Computed values

At the r2SCAN on HSE06 geometries level, a nearest-neighbor Ta_Hf–N_i pair in baddeleyite-type HfO2 (charge -3, spin 1/2, about C1 symmetry, nucleus: Ta with 6 O at 1.98 to 2.33 Å and 1 N at 2.10 Å, part of the defect and with the most spin) (remark: transition-metal guests' couplings missed their lab check; the orbital term is left out, and may be large; the isotropic part lacks core polarization; in a test radical the isotropic part was over 25% off the all-electron value) shows a ¹⁸¹Ta anisotropic hyperfine parameter b (A∥ = a + 2b) of 43.9 MHz.